DFT results

crystal; symmetry; case; theory; result
Ga6PAs5; P3m1, no. 156; cell parameters taken from Al6PAs5; DFT (PBEsol); "mean nearest-neighbour (NN) spacing 2.434 Å; mean bond length between the Ga site and its 4 nearest neighbours 2.445 Å"
KLaTi2O6; P4/mmm; -2.4% biaxial strain in the (001) plane, other dimensions held; DFT (PBE); "mean nearest-neighbour (NN) spacing 2.084 Å; shortest La nearest-neighbour distance 2.642 Å; longest La bond length in the first coordination shell 2.715 Å"
Ni4TiSiO8; F-43m, no. 216; cell parameters taken from Ni4TiGeO8; DFT (PBEsol); "mean nearest-neighbour (NN) spacing 1.838 Å; mean bond length between the Si site and its 4 nearest neighbours 1.684 Å"
Ba2ZrTiO6; Amm2, no. 38; +2% equibiaxial strain in (100), other strain components zero; DFT (PBE); "mean nearest-neighbour (NN) spacing 2.137 Å; shortest Ba nearest-neighbour distance 2.829 Å; longest Ba bond length in the first coordination shell 3.255 Å"
V2O5 (divanadium pentoxide); I4/mmm, no. 139; cell parameters taken from Ta2O5; DFT-LDA; "mean nearest-neighbour (NN) spacing 1.896 Å; mean bond length between the V site and its 5 nearest neighbours 1.906 Å"
delta-hafnium(III) nitride; -; +2.4% equibiaxial strain in (001), other strain components zero; DFT (PBEsol); "mean nearest-neighbour (NN) spacing 2.245 Å; shortest N nearest-neighbour distance 2.245 Å; longest N bond length in the first coordination shell 2.299 Å"
Ca4FeTaO8; Cmmm, no. 65; cell parameters taken from Sr4FeTaO8; DFT (PBEsol); "mean nearest-neighbour (NN) spacing 2.077 Å; mean bond length between the Ca site and its 9 nearest neighbours 2.667 Å"
α-SnO; P4/nmm; +1.5% biaxial strain in the (001) plane, other dimensions held; PBE+D3(BJ); "mean nearest-neighbour (NN) spacing 2.257 Å; shortest Sn nearest-neighbour distance 2.257 Å; longest Sn bond length in the first coordination shell 2.257 Å"
Re2S3Se; -; sheet, on the lattice of W2S3Se; DFT (r2SCAN); "mean nearest-neighbour (NN) spacing 2.414 Å; geometric thickness (center to center of the outermost atoms) 3.595 Å; mean bond length between the Re site and its 6 nearest neighbours 2.450 Å"
Sn3SSeTe; I4mm; +2% biaxial strain in the (100) plane, other dimensions held; DFT (PBEsol); "mean nearest-neighbour (NN) spacing 2.839 Å; shortest Se nearest-neighbour distance 2.785 Å; longest Se bond length in the first coordination shell 3.589 Å"
Zr2Fe; I4/mcm; +3.38% shear strain between [001] and [110]; DFT (r2SCAN); "mean nearest-neighbour (NN) spacing 2.671 Å; shortest Fe nearest-neighbour distance 2.657 Å; longest Fe bond length in the first coordination shell 2.875 Å"
Ge3Si3N8; R3, no. 146; -2.4% equibiaxial strain in (10-10), other strain components zero; DFT (PBEsol); "mean nearest-neighbour (NN) spacing 1.742 Å; shortest Si nearest-neighbour distance 1.709 Å; longest Si bond length in the first coordination shell 1.768 Å"
Zn2SSe; P3m1, no. 156; -4.5% equibiaxial strain in (0001), other strain components zero; DFT (PBE); "mean nearest-neighbour (NN) spacing 2.325 Å; shortest Zn nearest-neighbour distance 2.301 Å; longest Zn bond length in the first coordination shell 2.426 Å"
TaNO; C2/m, no. 12; -1.5% strain along [010], no Poisson relaxation; DFT (PBEsol); "mean nearest-neighbour (NN) spacing 1.937 Å; shortest Ta nearest-neighbour distance 1.904 Å; longest Ta bond length in the first coordination shell 2.306 Å"
Rb4PdPtC4; C2/m, no. 12; applied [010]–[100] shear of +1.5%; DFT (PBEsol); "mean nearest-neighbour (NN) spacing 2.150 Å; shortest Rb nearest-neighbour distance 3.116 Å; longest Rb bond length in the first coordination shell 3.897 Å"
CdAl2HfO6; P-3m1; +3% biaxial strain in the (0001) plane, other dimensions held; DFT (PBE); "mean nearest-neighbour (NN) spacing 1.949 Å; shortest Hf nearest-neighbour distance 2.172 Å; longest Hf bond length in the first coordination shell 2.321 Å"
Ga7P6As; Imm2, no. 44; +2% strain along [100], no Poisson relaxation; DFT (PBE); "mean nearest-neighbour (NN) spacing 2.397 Å; shortest Ga nearest-neighbour distance 2.386 Å; longest Ga bond length in the first coordination shell 2.478 Å"
WSSe; -; 2D form, -1.5% in-plane biaxial strain; DFT (PBEsol); "mean nearest-neighbour (NN) spacing 2.434 Å; geometric thickness (center to center of the outermost atoms) 3.280 Å; shortest S nearest-neighbour distance 2.395 Å; longest S bond length in the first coordination shell 2.395 Å"
VNbSe4; -; 2D form; DFT-LDA; "mean nearest-neighbour (NN) spacing 2.482 Å; geometric thickness (center to center of the outermost atoms) 3.321 Å; lattice constant a 3.318 Å; unit cell dimension b 5.744 Å; mean bond length between the Se site and its 3 nearest neighbours 2.509 Å"
CoWP; Pnma, no. 62; applied [010]–[001] shear of +2.4%; DFT (r2SCAN); "mean nearest-neighbour (NN) spacing 2.232 Å; shortest Co nearest-neighbour distance 2.168 Å; longest Co bond length in the first coordination shell 2.345 Å"
SbSBr (antimony sulfide bromide); -; 2D form; DFT-LDA; "mean nearest-neighbour (NN) spacing 2.738 Å; geometric thickness (center to center of the outermost atoms) 6.053 Å; lattice constant a 3.913 Å; unit cell dimension b 5.398 Å; mean bond length between the Sb site and its 6 nearest neighbours 2.739 Å"
NiCr2O4 (nickel(II) chromite); Fd-3m, no. 227; -2.25% strain along [001], no Poisson relaxation; DFT (PBEsol); "mean nearest-neighbour (NN) spacing 1.932 Å; shortest Cr nearest-neighbour distance 1.948 Å; longest Cr bond length in the first coordination shell 1.954 Å"
Co5Cu; P-3m1; +1.6% biaxial strain in the (0001) plane, other dimensions held; DFT (PBE); "mean nearest-neighbour (NN) spacing 2.483 Å; shortest Cu nearest-neighbour distance 2.533 Å; longest Cu bond length in the first coordination shell 2.593 Å"
Be3ZnO4; I-42m; +1.5% biaxial strain in the (001) plane, other dimensions held; DFT (PBEsol); "mean nearest-neighbour (NN) spacing 1.712 Å; shortest O nearest-neighbour distance 1.669 Å; longest O bond length in the first coordination shell 1.704 Å"